Calculated properties

According to r²SCAN, Hf on Ta's site in amorphous Ir45Ta55 (mean over sites) (remark: a learned potential made the glass) has a Hf Bader charge of 1.29 e, a V_Bader(Hf) of 12.9 Å^3, a magnetic moment of the hafnium atom, m(Hf) of 0 Bohr magnetons and a shortest interatomic distance from Hf of 2.64 angstrom. According to r²SCAN on r²SCAN+rVV10 geometries, a Hf atom (in a molecule with no bond to the surface; bonded to 4 N) of intact adsorbed Hf(NMe2)4 on NH2- and NH-covered beta-phase Si3N4(0001) (6.0 and 6.0 per nm², respectively) (areal coverage of 0.67 per square nanometer) has a ground-state partial charge on Hf from Bader analysis of 2.31 e, an atoms-in-molecules (AIM) charge on Hf with the core vacancy present and its charge counted of 2.30 e and a number of electrons gained by the adsorbate on core-hole formation from Bader analysis, which overestimates the charge transfer of 0.06. At the r²SCAN on r²SCAN+rVV10 geometries level, a Hf atom (bonded to 4 Cl, and to 2 O of the surface) of intact adsorbed HfCl4 on TiO2(001) (anatase, hydroxylated, terminal OH at 4.7 nm⁻²) (areal coverage of 0.78 per square nanometer) (remark: the real surface's full reconstruction is left out) shows a ground-state partial charge on Hf from Bader analysis of 2.50 e, an atoms-in-molecules (AIM) charge on Hf with the core vacancy present and its charge counted of 2.54 e and a number of electrons gained by the adsorbate on core-hole formation from Bader analysis, which overestimates the charge transfer of 0.39. At the r²SCAN level, a pair made of barium replacing hafnium and fluorine replacing oxygen (Ba_Hf–F_O) in monoclinic HfO2 (charge -3, on the O site with 3 Hf at 2.04 to 2.14 Å, atom: Hf with 1 F at 2.04 Å and 6 O at 2.11 to 2.32 Å, 2.0 Å from the defect) shows a ground-state q_Bader(Hf) of 2.14 e and a Δq_Bader(Hf) relative to the pristine bulk of -0.51 e. According to r²SCAN, a Hf atom (bonded to 6 O at 1.99 to 2.63 Å; bonded to the added O; 2.5 Å into the monoclinic HfO2(010) from the electrode's outer plane) at interstitial O (1.5 Å outside the electrode's outer plane) in a stack of monoclinic HfO2(010) between Mo(110) electrodes (remark: one small model of the interface) has a Bader partial charge q of hafnium (ground state) of 2.48 e and an electron gain on the core-hole atom in bands within about 1 eV of the Fermi level of 0.43. At the r²SCAN level, a pair made of germanium replacing aluminum and hafnium replacing aluminum (Ge_Al–Hf_Al) in wurtzite AlN (charge 0, atom: Hf with 4 N at 2.00 to 2.11 Å, part of the defect) shows a ground-state q_Bader(Hf) of 2.22 e. At the r²SCAN level, Cu on Hf's site in HfSiO4 [I41/amd] (charge -3, atom: Hf with 8 O at 2.00 to 2.37 Å, 3.5 Å from the defect) shows a ground-state q_Bader(Hf) of 2.73 e. According to r²SCAN, an additional atom of hafnium in Ta5N6 [P63/mcm] (kick-out configuration on an Ta site) has a net Bader charge of hafnium of 2.33 e, a Hf site moment, m(Hf) of 0 Bohr magnetons, a relaxation volume ΔV_rel of 10.8 Å^3 and a closest Hf-N contact of 2.10 angstrom. According to r²SCAN on r²SCAN+rVV10 geometries, a Hf atom (bonded to 4 Cl, and to 2 O of the surface) of intact adsorbed HfCl4 on hydroxylated hexagonal La2O3(0001) surface at a coverage of 10.0 OH nm⁻² (areal coverage of 0.83 per square nanometer) (remark: one of several forms of this termination; the surface is metastable, as it has a lower form; a bond of the surface opens) has a ground-state partial charge on Hf from Bader analysis of 2.48 e. According to r²SCAN, a pair made of fluorine replacing oxygen and hafnium replacing yttrium (F_O–Hf_Y) in bixbyite Y2O3 (charge 0, on the Y site with 6 O at 2.25 to 2.33 Å, atom: Hf with 5 O at 2.07 to 2.23 Å, part of the defect) has a ground-state q_Bader(Hf) of 1.66 e. According to r²SCAN, hafnium diffusion by exchange with a vacancy in Nb [Im-3m] (substitutional on the Nb site, paired with V_Nb) has a Bader charge of Hf in the lowest-energy configuration of 0.75 e, a Hf magnetic moment in the lowest-energy configuration of 0 Bohr magnetons, a relaxation volume Ω_rel of the lowest-energy state of -4.6 Å^3 and a shortest Hf-Nb distance in the lowest-energy state of 2.89 angstrom.